Calculated properties

With rev-vdW-DF2, we obtain for V2NbGa2 [P4/mbm] (-2.4% uniaxial strain along [110]) a density of electronic states g(E) within roughly 0.2 eV on either side of the Fermi level of 0.520 states/eV per atom.